Computed values

According to PBE0-D3(BJ)//ωB97X-D3(BJ), the gas-phase protolysis Mo(N(CH3)2)4 + HCl → Mo(N(CH3)2)3Cl + HN(CH3)2 (remark: the same calculation in ωB97M-V missed its lab check on transition metals' reaction enthalpies) has a reaction enthalpy at 298 K of -65.4 kJ/mol.

At the PBE0-D3(BJ)//ωB97X-D3(BJ) level, the gas-phase reaction Mo(CO)5 + C6H5OH → MoH(OC6H5)(CO)5 (second reactant: a molecular model of a phenolic hydroxyl; surface modeled: an oxidised carbon mask, or a resist) (remark: not checked against measurements; the product's new H bridges the metal and a ligand's carbon) shows a reaction enthalpy at 298 K of 36.2 kJ/mol.

At the ωB97M-V//ωB97X-D3(BJ) level, the gas-phase protolysis MoCp(CO)2(NO) + N2H4 → Mo(NH2NH)(CO)2(NO) + CpH (remark: this method missed its lab check on transition metals' reaction enthalpies) shows a reaction enthalpy at 298 K of 136.2 kJ/mol, a Gibbs energy of reaction at 100 °C and 1 bar of 131.9 kJ/mol, a Gibbs energy of reaction at 200 °C and 1 bar of 130.4 kJ/mol, a Gibbs energy of reaction at 300 °C and 1 bar of 128.8 kJ/mol and a Gibbs energy of reaction at 400 °C and 1 bar of 127.1 kJ/mol.

At the r2SCAN-D4//ωB97X-D3(BJ) level, the gas-phase oxidative addition of SiH4 to CuCl to form CuH(SiH3)Cl (remark: the same calculation in ωB97M-V missed its lab check on transition metals' reaction enthalpies; a species has a lower, rearranged form; a species is a high-lying triplet, not what would really form) shows a reaction enthalpy at 298 K of 127.6 kJ/mol.

According to PW6B95-D3(BJ)//ωB97X-D3(BJ), the gas-phase protolysis Pt(MeCp)(CH3)3 + HI → Pt(MeCp)(CH3)2I + CH4 (remark: the same calculation in ωB97M-V missed its lab check on transition metals' reaction enthalpies) has a reaction enthalpy at 298 K of -125.7 kJ/mol.

According to ωB97M-V//ωB97X-D3(BJ), gas-phase silyl group transfer between SiCl4 and SiH2Cl2 producing SiHCl2SiCl3 and HCl (remark: not checked against measurements) has a reaction enthalpy at 298 K of 96.2 kJ/mol, a Gibbs energy of reaction at 100 °C and 1 bar of 96.5 kJ/mol, a Gibbs energy of reaction at 200 °C and 1 bar of 97.5 kJ/mol, a Gibbs energy of reaction at 300 °C and 1 bar of 98.5 kJ/mol and a Gibbs energy of reaction at 400 °C and 1 bar of 99.6 kJ/mol.

According to PBE0-D3(BJ), the gas-phase reaction MeCpH → cyclo[C(CH2)CHCHCHCH] + H2 (MeCpH: 1-methylcyclopentadiene) (remark: not checked against measurements) has a reaction enthalpy at 298 K of 135.0 kJ/mol and a reaction entropy at 298 K and 1 bar of 110 J/(mol K).

According to ωB97M-V//PBE0-D3(BJ), the gas-phase reaction ZrCp(OiPr)3 → ZrCp(OH)(OiPr)2 + propene (remark: not checked against measurements) has a reaction enthalpy at 298 K of 71.0 kJ/mol, a Gibbs energy of reaction at 298 K and 1 bar of 15 kJ/mol, a Gibbs energy of reaction at 500 K and 1 bar of -26 kJ/mol and a Gibbs energy of reaction at 700 K and 1 bar of -68 kJ/mol.

At the r2SCAN-D4//PBE0-D3(BJ) level, the gas-phase reaction Zr(NEtMe)(OMe)3 → Zr(NHMe)(OMe)3 + C2H4 (remark: not checked against measurements) shows a reaction enthalpy at 298 K of 90.8 kJ/mol.

At the PBE0-D3(BJ) level, the gas-phase reaction HfCp2(NMe2)2 → HfCp2H(NMe2) + MeN=CH2 (remark: not checked against measurements) shows a reaction enthalpy at 298 K of 157.4 kJ/mol and a reaction entropy at 298 K and 1 bar of 184 J/(mol K).

According to CCSD(T)//ωB97X-D3(BJ), the SnCl3 + HCl abstraction channel of the gas-phase H + SnCl4 reaction has a reaction enthalpy at 298 K of -75.4 kJ/mol.

At the ωB97M-V//PBE0-D3(BJ) level, the gas-phase reaction Nb(NEt2)5 → Nb(NHEt)(NEt2)4 + C2H4 (remark: not checked against measurements) shows a reaction enthalpy at 298 K of 74.2 kJ/mol, a Gibbs energy of reaction at 298 K and 1 bar of 20 kJ/mol, a Gibbs energy of reaction at 500 K and 1 bar of -18 kJ/mol and a Gibbs energy of reaction at 700 K and 1 bar of -55 kJ/mol.

According to CCSD(T)//PBE0-D3(BJ), the gas-phase reaction WOI → WI + O (remark: not checked against measurements) has a reaction enthalpy at 298 K of 725.0 kJ/mol.

According to PBE0-D3(BJ)//ωB97X-D3(BJ), the gas-phase reaction SiCl(CH3)3 + SiH(OSiH3)3 → Si(CH3)3(Si(OSiH3)3) + HCl (second reactant: a molecular model of a hydride; surface modeled: silica) (remark: not checked against measurements) has a reaction enthalpy at 298 K of 113.4 kJ/mol.

According to r2SCAN-D4//ωB97X-D3(BJ), the gas-phase abstraction Ti(N(CH3)2)4 + CH3 → Ti(CH3NCH2)(N(CH3)2)3 + CH4 (remark: the same calculation in ωB97M-V missed its lab check on transition metals' reaction enthalpies) has a reaction enthalpy at 298 K of -60.9 kJ/mol.

At the CCSD(T)//ωB97X-D3(BJ) level, the gas-phase reaction WF6 + HCOOH → W(HCOO)F5 + HF (remark: the same calculation in ωB97M-V missed its lab check on transition metals' reaction enthalpies) shows a reaction enthalpy at 298 K of 40.6 kJ/mol.

At the PBE0-D3(BJ)//ωB97X-D3(BJ) level, the vapor-phase ligand metathesis of WOF4 with AlH(CH3)2 giving WH(O)F3 and Al(CH3)2F (remark: not checked against measurements) shows a reaction enthalpy at 298 K of -60.5 kJ/mol.

According to CCSD(T)//PBE0-D3(BJ), the gas-phase reaction WHCl3 → WCl2 + HCl (remark: not checked against measurements; a ground state's spin is unsure) has a reaction enthalpy at 298 K of 268.6 kJ/mol.

At the PBE0-D3(BJ) level, the gas-phase reaction Si(NEt2)(OMe)3 → SiH(OMe)3 + EtN=CHMe (remark: not checked against measurements) shows a reaction enthalpy at 298 K of 152.8 kJ/mol and a reaction entropy at 298 K and 1 bar of 200 J/(mol K).

At the ωB97M-V//PBE0-D3(BJ) level, the gas-phase reaction MoOF → MoO + F shows a reaction enthalpy at 298 K of 588.5 kJ/mol.

According to CCSD(T)//PBE0-D3(BJ), the gas-phase reaction ZnCl(OEt) → ZnHCl + MeCHO (remark: not checked against measurements) has a reaction enthalpy at 298 K of 89.1 kJ/mol.

According to ωB97M-V//ωB97X-D3(BJ), the gas-phase silylation Co(acac)2 + SiH4 → Co(SiH3)(acac) + Hacac (Hacac: acetylacetone (enol), acac: acetylacetonate) (remark: not checked against measurements) has a reaction enthalpy at 298 K of 175.6 kJ/mol, a Gibbs energy of reaction at 100 °C and 1 bar of 151.4 kJ/mol, a Gibbs energy of reaction at 200 °C and 1 bar of 144.7 kJ/mol, a Gibbs energy of reaction at 300 °C and 1 bar of 138.1 kJ/mol and a Gibbs energy of reaction at 400 °C and 1 bar of 131.4 kJ/mol.

At the r2SCAN-D4//PBE0-D3(BJ) level, the gas-phase reaction SiH2(NMe2)2 → SiH3(NMe2) + MeN=CH2 (remark: not checked against measurements) shows a reaction enthalpy at 298 K of 163.6 kJ/mol.

At the r2SCAN+rVV10//PBE0-D3(BJ) level, the gas-phase reaction MoCl3 → MoCl2 + Cl shows a reaction enthalpy at 298 K of 395.8 kJ/mol.

According to CCSD(T)//ωB97X-D3(BJ), the vapor-phase ligand metathesis of Al(C2H5)3 with SiH2Cl2 giving Al(C2H5)2Cl and SiH2ClCH2CH3 (remark: not checked against measurements) has a reaction enthalpy at 298 K of -96.4 kJ/mol.

At the PW6B95-D3(BJ)//ωB97X-D3(BJ) level, the gas-phase abstraction Ni(tmeda)Cl2 + OH → Ni(CH3N(CH3)CH2CHN(CH3)CH3)Cl2 + H2O (tmeda: tetramethylethylenediamine) (remark: the same calculation in ωB97M-V missed its lab check on transition metals' reaction enthalpies; spin-contaminated) shows a reaction enthalpy at 298 K of -137.2 kJ/mol.

According to r2SCAN-D4//PBE0-D3(BJ), the gas-phase reaction Al(CH2CHCH2)I2 → Al(CH2CHCH)I + HI (remark: not checked against measurements) has a reaction enthalpy at 298 K of 235.5 kJ/mol.

At the CCSD(T)//PBE0-D3(BJ) level, the gas-phase reaction AlH2(NEtMe) → AlH2(NHMe) + C2H4 (remark: not checked against measurements) shows a reaction enthalpy at 298 K of 72.6 kJ/mol.

At the ωB97M-V//ωB97X-D3(BJ) level, the gas-phase oxidative addition Ir(C2H4)(acac) + SiH4 → IrH(C2H4)(SiH3)(acac) (acac: acetylacetonate) (remark: this method missed its lab check on transition metals' reaction enthalpies) shows a reaction enthalpy at 298 K of -229.8 kJ/mol, a Gibbs energy of reaction at 100 °C and 1 bar of -173.1 kJ/mol, a Gibbs energy of reaction at 200 °C and 1 bar of -157.8 kJ/mol, a Gibbs energy of reaction at 300 °C and 1 bar of -142.7 kJ/mol and a Gibbs energy of reaction at 400 °C and 1 bar of -127.8 kJ/mol.

According to r2SCAN-D4//PBE0-D3(BJ), the gas-phase reaction CH3NCHC(CH2)OH → CH2C(OH)CHN + CH3 has a reaction enthalpy at 298 K of 306.5 kJ/mol.

At the rev-vdW-DF2//PBE0-D3(BJ) level, the gas-phase reaction Ru(C2H5)Cp(CO)2 → RuHCp(CO)2 + C2H4 (remark: not checked against measurements) shows a reaction enthalpy at 298 K of 64.2 kJ/mol.

At the ωB97M(2)//PBE0-D3(BJ) level, the gas-phase reaction Al(OMe)3 → AlH(OMe)2 + HCHO (remark: not checked against measurements) shows a reaction enthalpy at 298 K of 204.5 kJ/mol.